First-principles data

Ta12SnRh3 [Fm-3] was studied in r²SCAN, where its formation energy equals -0.25 eV per atom.
ordered Ga0.5Al0.5Bi [Pmm2, no. 25] (+3% biaxial strain in (001), no Poisson relaxation) was studied in PET-OMat-S (machine-learned potential), where its energy relative to the unstrained cell equals 14.84 meV/atom and its mean in-plane stress, positive in tension equals 2.176 GPa.